DFT results

Task: estimate the ωB97M-V//r²SCAN+rVV10 result for ZnCl2 adsorbed on α-cristobalite SiO2(101) with 4.9 single silanols per nm² (coverage 0.61 per nm², intact) (remark: the same calculation in r2SCAN+rVV10 missed its lab check).
Answer: adsorption energy (negative if bound) -1.30 eV

Q: What does RPBE-D3//r²SCAN+rVV10 give for Pt(MeCp)Me3 adsorbed on fluorinated monoclinic HfO2(001), with 7.6 bridging F per nm² (coverage 0.95 per nm², intact) (remark: not checked against measurements; one of several forms of this termination; the surface is metastable, as it has a lower form)?
A: The adsorption energy (negative if bound) is -0.79 eV.

Task: estimate the HSE06-D3//r²SCAN+rVV10 result for 2,4-dimethyl-1,3-pentadiene adsorbed on hydroxylated α-Al2O3(0001), with 15.3 bridging OH per nm² (coverage 0.73 per nm², intact) (remark: not checked against measurements).
Answer: adsorption energy (negative if bound) -0.83 eV

Q: What does r²SCAN+rVV10 give for HI on mono-Cl-terminated Si(100)-(2×1), both dimer atoms carrying one Cl each (coverage 0.85 per nm², intact) (remark: not checked against measurements)?
A: The adsorption energy (negative if bound) is -0.18 eV.

Q: What does r²SCAN+rVV10//rev-vdW-DF2 give for Ru(C6H6)(chd) adsorbed on Ru(0001) precovered with 1.3 chd per nm² (1.59 nm² cell, chd: 1,3-cyclohexadiene) (remark: the same calculation in rev-vdW-DF2 missed its lab check on clean surfaces; the search may have missed a lower arrangement of the layer)?
A: The adsorption energy (negative if bound) is -1.52 eV and the change in adsorption energy from the clean surface (positive if weaker) is 0.63 eV.

Task: estimate the r²SCAN+rVV10 result for H₂O₂/O-terminated TiN(111), O filling the next N layer, one in three O bearing H (coverage 1.08 per nm², intact) (remark: not checked against measurements; an idealized termination; at best metastable, as a reacted form is lower in r2SCAN+rVV10).
Answer: adsorption energy (negative if bound) -0.83 eV